Computed values

According to r2SCAN+rVV10 on rescaled rev-vdW-DF2 geometries, H in place of one Si atom 0.5 Å below the Si/Ti-terminated C54-TiSi2(131) surface (axes a < b < c, H sits at the side of the vacancy, whose formation is included) (remark: the same calculation in rev-vdW-DF2 missed its lab check on pure metals) has a replacement energy of Si by H, with ½ H2(g) as the H source and solid Si as the Si reservoir of 1.23 eV and a segregation energy E_seg with respect to the same type of site at a depth of 4.6 Å (negative if this site is favoured) of -0.95 eV.
According to r²SCAN, a Zn atom (bonded to 4 O; 2.59 Å from the defect) at interstitial H (charge +1; as a hydroxyl; nearest metals Ga at 2.5 Å, Zn at 2.6 Å, Ga at 2.7 Å, In at 2.7 Å and In at 2.8 Å) in amorphous In-Ga-Zn-O (In:Ga:Zn = 1:1:2) (remark: such values missed their lab check; a learned potential made the glass; includes a lasting rearrangement of the glass) has a C_Q(⁶⁷Zn) of -23.8 MHz and a quadrupolar asymmetry parameter η_Q of 0.25.
According to HSE06 on r2SCAN geometries, an H atom (neighbours Ga at 1.62 Å (which has 3 O), Zn at 1.90 Å (3 O); nearest O at 2.78 and 2.78 Å) at an O vacancy holding one H (charge -1; as H on metal; the missing O was bonded to 2 Ga and 1 Zn; nearest metals Ga at 1.6 Å, Zn at 2.0 Å, Ga at 2.9 Å, Zn at 3.0 Å and Zn at 3.3 Å) in amorphous Ga-Zn oxide (Ga:Zn = 1:5) (remark: such values missed their lab check, which had only other elements; a learned potential made the glass; metals trap two of the electrons, and in HSE06 such forms are almost never as stable as charge +1) has a ²H quadrupole coupling constant C_Q of 0.064 MHz and a quadrupolar asymmetry parameter η_Q of 0.30.
At the HISS level, the Sc-vacancy pair (ScSi–VSi) in 4H-silicon carbide (Si_h–Si_k site pair, M(q = -2) = 3 μ_B, M(q = -3) = 2 μ_B) (remark: the same atoms are lower as another defect; the spin is unsure; the pair isn't bound at some charges; such values missed their lab check) shows a vertical optical emission energy, conduction band to defect, charge -2 before capture of 0.20 eV, a vertical photoionization energy for electron emission from charge state -3 of 1.16 eV, a vertical photoluminescence energy for hole capture at charge -3 of 2.52 eV and a vertical valence-band-to-defect transition energy, initial charge -2 of 3.48 eV.